First-principles data

vdW-DF-C09 run on TiCuZnSn (Pmmm, #47) finished: DOS near EF (about ±0.2 eV) = 0.422 states/eV per atom, mean Fermi velocity ⟨vF⟩ = 4.777 10⁵ m/s